First-principles data

We ran HSE06 hybrid DFT on a neutral Ga-on-Sc antisite (next to 3 N) in Sc4Ga2CN in P-3m1 (32-atom cell) and found that its N(E) within ~0.4 eV of EF is 0.269 states/eV per atom.
When Rh(Ge) in A15 Nb3Ge (12.5% Rh substitution) is calculated with r2SCAN meta-GGA, the N(E) within ~0.4 eV of EF is 0.934 states/eV per atom.
We ran HISS on Ni(Sc)^0 in NiPd2Sc in P4/mmm, No. 123 (cell size N_atoms = 32) (remark: doubtful: the cells may be in different spin or electronic states, so their differences needn't come from the stated change) and found that its N(E) within ~0.4 eV of EF is 0.182 states/eV per atom, its spin polarisation in the vicinity of the Fermi level is -26.69 %, its net magnetic moment of the simulation cell (spin only) is 8.088 μ_B and its largest on-site spin moment is 1.032 μ_B.
We ran DFT-LDA on Si(Ga) (4-fold site) in Al4Ga3AgCa2 in C222, No. 21 (sublattice concentration 1/9) and found that its N(E) within ~0.4 eV of EF is 0.273 states/eV per atom.
When V(Ca)^0 (14-fold site) in CuPt3Ca3 in Cmcm, No. 63 (cell size N_atoms = 42) is calculated with GAM, the N(E) within ~0.4 eV of EF is 0.414 states/eV per atom.
We ran HSE06 hybrid DFT on C(i)^0 in AlZn8Pt6 in R-3, No. 148 (cell size N_atoms = 30) and found that its N(E) within ~0.4 eV of EF is 0.295 states/eV per atom.
We ran r2SCAN meta-GGA on V(Nb)^0 (site 2 of 3) in NbTiO4 in Cm, No. 8 (cell size N_atoms = 36) and found that its N(E) within ~0.4 eV of EF is 0.343 states/eV per atom.
We ran DFT (PBEsol) on Hf4InGaN2 in P-6m2 and found that its N(E) within ~0.4 eV of EF is 0.328 states/eV per atom.
We ran r2SCAN+D3(BJ) on MoTaS3Se in R3m, No. 160 and found that its N(E) within ~0.4 eV of EF is 0.355 states/eV per atom.
We ran DFT-LDA on A15 SnV3 and found that its N(E) within ~0.4 eV of EF is 1.418 states/eV per atom.
When Mo substituting for Al in B2 NiAl in Pm-3m (1 in 16) is calculated with TM, the N(E) within ~0.4 eV of EF is 0.553 states/eV per atom.
We ran DFT (PBEsol) on Ba(Sr) (9-fold site) in Zn2MgSr5 in Fmmm, No. 69 (sublattice concentration 1/20) and found that its N(E) within ~0.4 eV of EF is 1.135 states/eV per atom.
We ran HSE06 hybrid DFT on V(Mg)^0 (14-fold site) in Zn2AgMg5 in Fmmm, No. 69 (cell size N_atoms = 32) and found that its N(E) within ~0.4 eV of EF is 0.280 states/eV per atom.
We ran DFT (PBEsol) on Pd(Ni) (site 3 of 3) in Ni5Pt6P in Immm, No. 71 (10% Pd substitution) and found that its N(E) within ~0.4 eV of EF is 1.286 states/eV per atom, its spin polarisation in the vicinity of the Fermi level is -37.22 %, its net magnetic moment of the simulation cell (spin only) is 7.488 μ_B and its largest on-site spin moment is 0.712 μ_B.
We ran HSE06 hybrid DFT on a neutral Zr-on-Au antisite (site 1 of 2) in Zr3Ti3Au2 in Pmm2 (32-atom cell) and found that its N(E) within ~0.4 eV of EF is 0.782 states/eV per atom.
We ran HSE03 on In(Au)^0 (11-fold site) in InAu2PdCo in P3m1, No. 156 (cell size N_atoms = 30) and found that its N(E) within ~0.4 eV of EF is 0.389 states/eV per atom, its spin polarisation in the vicinity of the Fermi level is -1.03 %, its net magnetic moment of the simulation cell (spin only) is 0.141 μ_B and its largest on-site spin moment is 2.166 μ_B.
We ran BEEF-vdW on V(In)^0 in InY4Se3 in I4/mmm, No. 139 (cell size N_atoms = 32) and found that its N(E) within ~0.4 eV of EF is 0.411 states/eV per atom.
We ran r2SCAN+rVV10 on δ3-MoN and found that its N(E) within ~0.4 eV of EF is 0.363 states/eV per atom.
We ran DFT-LDA on In(Ge) (site 1 of 6) in SnGe15 in P-42m, No. 111 (3.33% In substitution) and found that its N(E) within ~0.4 eV of EF is 0.104 states/eV per atom.
When In(Au) in AuIrHf4 in P4/mmm, No. 123 (11.1% In substitution) is calculated with r2SCAN meta-GGA, the N(E) within ~0.4 eV of EF is 0.523 states/eV per atom.
When Pb substituting for As (5-fold site) in Ba2Ag4SbAs3 in C222 (1 in 9) is calculated with HSE06 hybrid DFT, the N(E) within ~0.4 eV of EF is 0.287 states/eV per atom.
When Pt(Ag) in AgAu5 in P-6m2, No. 187 (sublattice concentration 1/4) is calculated with rMS-RPBEl (remark: doubtful), the N(E) within ~0.4 eV of EF is 0.350 states/eV per atom.
When Ga(V) in SnVS2Se2 in P-3m1, No. 164 (sublattice concentration 1/4) is calculated with r2SCAN meta-GGA, the N(E) within ~0.4 eV of EF is 0.313 states/eV per atom, the spin polarisation in the vicinity of the Fermi level is 71.97 %, the net magnetic moment of the simulation cell (spin only) is 2.252 μ_B and the largest on-site spin moment is 1.220 μ_B.
We ran DFT (PBEsol) on Pd(As) in luzonite Cu3AsS4 (sublattice concentration 1/4) and found that its N(E) within ~0.4 eV of EF is 0.369 states/eV per atom.